First-principles data

Si-terminated (021) surface of C49-TiSi₂ containing one Ge-on-Ti point defect at a depth of 1.3 Å, lattice parameters a < c < b, relaxed Ge sits off-site; RPBE on rescaled rev-vdW-DF2 geometries (remark: the same calculation in rev-vdW-DF2 missed its lab check on pure metals; the real surface would probably be partly covered by its own adatoms; a host atom moved far off its site); Ge_Ti defect formation energy with chemical potentials from solid Ge and solid Ti 2.51 eV